Calculated properties

V4MoIr5 in P4/mmm by PET-MAD-S 1.6 (machine-learned potential) => E<sub>form</sub> -0.5 eV atom⁻¹
cubic AlPt<sub>7</sub> in Fm-3m, no. 225, Ge substitutional on Al (Ge<sub>Al</sub>), sublattice concentration 1/4 by BEEF-vdW => substitution energy E<sub>sub</sub> 1.4 eV
hexagonal Cu<sub>3</sub>Ga<sub>6</sub>La<sub>2</sub> in P-62m, no. 189 by DFT-HSE06 (remark: doubtful: it includes the strain energy of another functional's geometry) => E<sub>form</sub> -0.5 eV atom⁻¹
chalcopyrite zinc silicon diarsenide in I-42d, no. 122, Cd substitutional on Zn (Cd<sub>Zn</sub>), sublattice concentration 1/8 by MACE-MPA-0 (machine-learned potential) => substitution energy E<sub>sub</sub> 0.4 eV
tetragonal CeGeTi in P4/nmm, no. 129 by MS-PBEl => magnetic moment per atom 0.7 μ_B/atom
Y4FeZn3 in P4/mmm, Ga substituting for Zn (14-fold site), 1 in 12 by PBEsol+DMFT => max. long-lived d moment (PM state) 1.959 μB, maximum instantaneous local moment of a d shell 2.385 μB
monoclinic ordered Ga<sub>0.25</sub>Al<sub>0.75</sub>P<sub>0.5</sub>Sb<sub>0.5</sub> in Cm, no. 8 by SevenNet-l3i5+D3(BJ) (machine-learned potential) => lowest zone-center optical phonon frequency (negative if imaginary) 63.08 cm-1
hexagonal Mg<sub>14</sub>NiZr in P-6m2, no. 187, neutral Mg vacancy defect (v<sub>Mg</sub>) (next to 12 Mg), 32-atom simulation cell, with respect to the elemental phases by DFT-r2SCAN => energy of formation 0.9 eV
triclinic In<sub>2</sub>Pt<sub>2</sub>Sr in P-1, no. 2 by DFT-PBEsol => electronic density of states near the Fermi level (within about 0.4 eV) 0.475 states/eV per atom
trigonal BiGeTe<sub>3</sub> in P-31m, no. 162, 2D slab, layer count 1 by r2SCAN+D3(BJ)-ATM => cleavage energy 0.2 J m⁻²
tetragonal AgAs<sub>4</sub>Cu<sub>3</sub>Sr<sub>2</sub> in P-4m2, no. 115, neutral As vacancy defect (v<sub>As</sub>) (site 2 of 3), 30-atom simulation cell, with respect to the elemental phases by PET-OMat-S (machine-learned potential) => energy of formation 0.6 eV
tetragonal CuPt<sub>2</sub>Y in P4/mmm, no. 123, neutral antisite Cu on the Y sublattice (Cu<sub>Y</sub>), 32-atom simulation cell, with respect to the elemental phases by r2SCAN+D3(BJ) (remark: doubtful) => energy of formation 3.0 eV
orthorhombic AsB<sub>5</sub>P<sub>2</sub>Sb<sub>2</sub>(010) slab in Imm2, no. 44, film thickness 3.4 Å by r2SCAN+SOC => electron affinity 4.0 eV
Ba3Hf2VO9 in P-3m1, neutral Hf vacancy, 30-atom cell by DFT-PBEsol (remark: doubtful) => electronic density of states near the Fermi level (within about 0.4 eV) 0.461 states/eV per atom
monoclinic HINa<sub>2</sub>S in P2<sub>1</sub>/m, no. 11, Cl substitutional on S (Cl<sub>S</sub>), sublattice concentration 1/8 by DFT-r2SCAN (remark: doubtful: two programs disagree under PBEsol) => maximum spin magnetic moment on a single atom 0.613 μB
tetragonal F<sub>2</sub>RuY<sub>2</sub> in I4/mmm, no. 139 by DFT-PBEsol => cell volume per atom 16 Å3/atom
trigonal ordered CsYS<sub>1.5</sub>Te<sub>0.5</sub>(11-20) slab in P3m1, no. 156, film thickness 10.3 Å by DFT-r2SCAN => ionization potential (IP) 3.8 eV
cubic CuMoTiZr in F-43m, no. 216, Cr substitutional on Ti (Cr<sub>Ti</sub>), sublattice concentration 1/8 by DFT-PBEsol => electronic density of states near the Fermi level (within about 0.4 eV) 0.802 states/eV per atom, spin polarization near the Fermi level 4.97 %, maximum spin magnetic moment on a single atom 1.795 μB
trigonal Hf<sub>3</sub>NiSb<sub>2</sub>Zr<sub>3</sub> in P31m, no. 157 by PBEsol+DMFT => max. long-lived d moment (PM state) 0.045 μB, maximum instantaneous local moment of a d shell 1.082 μB
wolframite-type scandium orthotantalate, As substitutional on Sc (As<sub>Sc</sub>), sublattice concentration 1/4 by evGW0@r2SCAN => calculated max. energy gap near E<sub>F</sub> 4.519 eV, calculated highest occupied to lowest unoccupied eigenvalue gap 4.519 eV
ZrPd6Au2 in C2/m, (100) surface, 12.6 Å film by DFT-r2SCAN => mean nearest-neighbour distance 2.739 Å, film thickness t from the outermost nuclear positions 11.36 Å, minimum nearest-neighbour distance 2.643 Å
tetragonal Pd<sub>2</sub>YZn<sub>4</sub>(100) slab in P4<sub>2</sub>/mnm, no. 136, film thickness 7.3 Å by TASK => E<sub>vac</sub> − E<sub>F</sub> 3.7 eV
hexagonal Ag<sub>3</sub>AlZn<sub>3</sub> in P6<sub>3</sub>/m, no. 176 by DFT-PBEsol (remark: without LO-TO splitting) => ω<sub>max</sub>(Γ) 247 cm-1
Mo12PtAg2Al in P2/m, neutral Mo vacancy (next to 2 Ag, 1 Al, 10 Mo and 1 Pt), 32-atom cell, from the pure elements by DFT-HSE06 (remark: doubtful: it includes the strain energy of another functional's geometry) => energy of formation 2.9 eV
C<sub>5</sub>Nb<sub>4</sub>V, (110)-oriented film, around 9 Å thick, {321} surface in the parent cubic setting, substitutional Ta on the outermost Nb sites by DFT-HSE06 => electronic density of states near the Fermi level (within about 0.2 eV) 0.324 states/eV per atom
monoclinic Ag<sub>3</sub>Au<sub>2</sub>Pd<sub>2</sub>(110) slab in C2/m, no. 12, film thickness 3.7 Å by SCAN+rVV10 (remark: doubtful) => electronic density of states near the Fermi level (within about 0.2 eV) 0.518 states/eV per atom
tetragonal AgAlCuTi(110) slab in P4mm, no. 99, film thickness 4.0 Å by DFT-PBEsol => specific surface energy 1.6 J m⁻²
rhombohedral C<sub>3</sub>HfTa<sub>2</sub>V in R3m, no. 160, neutral Ta vacancy defect (Va<sub>Ta</sub>) (site 1 of 2), 28-atom simulation cell by MS1 => electronic density of states near the Fermi level (within about 0.4 eV) 0.434 states/eV per atom
orthorhombic CoGaGe in Pnma, no. 62 by DFT-HSE06 => electronic density of states near the Fermi level (within about 0.4 eV) 0.413 states/eV per atom
rhombohedral Cr<sub>6</sub>Ta<sub>7</sub>(10-11) slab in R-3m, no. 166, film thickness 4.2 Å by DFT-HSE06 => E<sub>vac</sub> − E<sub>F</sub> 3.8 eV
orthorhombic Al<sub>4</sub>CuIr<sub>3</sub>La<sub>2</sub> in C222, no. 21, Zn substitutional on Al (Zn<sub>Al</sub>) (site 2 of 3), sublattice concentration 1/12 by DFT-HSE06 => substitution energy E<sub>sub</sub> 1.0 eV
Mo2PtPd6 in C2/m by EAM (force field) => cell volume per atom 15 Å3/atom